Simulation summary

formula  space group  case  method  remark  result
NiNb₂O₆  P4₂/mnm  -  DFT (r2SCAN)  -  net magnetic moment μ 0.22 μB per atom
Ga₂Te₅  I4/m  uniaxial strain ∥ [100]: +2%  DFT (PBEsol)  doubtful  electron effective mass m* 0.16 m₀
Li2Y2SiS6  Cc  -  SevenNet-0 (machine-learned potential)  -  bulk modulus K 32 GPa
Mg4Pd2GaAl  P-62m  -  PET-MAD-S 1.6 (machine-learned potential)  -  E_f -0.50 eV/atom